HfO2 (Pca21), Si on Hf's site, charge -1, spin 1/2, about C1 symmetry, nucleus: O with 1 Si at 1.70 Å and 2 Hf at 2.09 to 2.24 Å, 1.7 Å from the atom with the most spin by HSE (remark: the electron may be partly the host's own) -> Fermi contact hyperfine coupling a$_{iso}$ of ¹⁷O -34.7 MHz, ¹⁷O anisotropic hfi parameter (A∥ − a)/2 -6.29 MHz, net spin within the atom's Voronoi cell 0.038 electrons, site-projected net spin of s character (PAW sphere) 0.004 electrons, N$_p$↑ − N$_p$↓ in the atom's PAW sphere 0.027 electrons
ZrO$_2$:Y,F (antipolar Pbca, Y = 3.12% of cations, F = 1.56% of anions), zero stress, one Zr$_{31}$YO$_{63}$F special quasirandom structure (SQS) by r²SCAN (remark: not checked against measurements) -> smallest of the three pseudocubic lattice parameters 5.054 Å, middle pseudocubic lattice parameter 5.111 Å, length of the longest pseudocubic cell edge 5.276 Å
clean (0001) facet of Ru, reaction Ru(cymene)(chd) → C16H21Ru* + H* (by C-H scission; Ru(cymene)(chd) = (1,3-cyclohexadiene)(p-cymene)ruthenium), 1.01 nm² surface unit cell by RPBE//r2SCAN+rVV10 (remark: r2SCAN+rVV10 missed its lab check on barriers; a higher saddle may lie on the way; crowded by its periodic images; the adsorbed molecule has a nearly broken bond) -> activation barrier relative to the adsorbed state 0.73 eV
HfZrO4 (Pc), C on O's site next to a vacancy of O, polar orthorhombic phase, Hf and Zr in alternate (001) planes, charge -1, spin 1/2, on the O site with 1 Hf and 2 Zr at a mean 2.11 Å and the O site with 2 Hf and 2 Zr at a mean 2.19 Å, about C1 symmetry, nucleus: Zr with 6 O at 2.11 to 2.23 Å, with the most spin by r2SCAN on HSE06 geometries (remark: this charge is never the stable one) -> ⁹¹Zr quadrupole coupling constant C$_Q$ -50.0 MHz, net spin within the atom's Voronoi cell 0.350 electrons
reactant complex of the gas-phase oxygen transfer MoCp2 + N2O → MoOCp2 + N2, 2S+1 = 3 by ωB97M-V//ωB97X-D3(BJ) (remark: not checked against measurements) -> H − H(separated reactants) at 298 K -11.2 kJ/mol
SiO$_2$ on (110)-oriented Si$_{0.75}$Ge$_{0.25}$ strained to match the silicon lattice, Si atom (bonded to 3 O at 1.62 to 1.63 Å and 1 Si at 2.55 Å; 1.3 Å from the defect's centre; 5.3 Å into the amorphous SiO2 from the interface) at an O vacancy (charge 0; 5.5 Å into the amorphous SiO2 from the interface) in a stack by r2SCAN ΔSCF on HSE06 geometries (remark: atoms' shifts narrowly missed their lab check; one small model of the interface; the frozen core made Si's shifts 12% too large in test molecules) -> Si 2p chemical shift relative to the same atom in the absence of the defect -0.61 eV
polar orthorhombic (Pca21) HfO2 with Sm on 6.25% of the cation sites and compensating vacancies on 1.56% of the O sites, stress-free, one quasi-random Hf30Sm2O63 cell, uniform polarization reversal with oxygen crossing the cation planes, through Pbcm by r²SCAN (remark: not checked against measurements) -> polarization switching barrier 168.8 meV per formula unit, total energy change on polarization reversal with the dopant configuration frozen 4.5 meV per formula unit, spontaneous polarisation along c, taken as half the switched charge 68.2 μC cm⁻²
amorphous indium gallium zinc oxide with an atomic ratio of In:Ga:Zn = 2:2:1, O atom (bonded to 2 In, 1 Ga and 1 Zn at 1.82 to 2.37 Å), non-defective cell, melt-quench realization 2 by LAK on r2SCAN geometries (remark: such values missed their lab check; a learned potential made the glass) -> ¹⁷O C_Q 2.59 MHz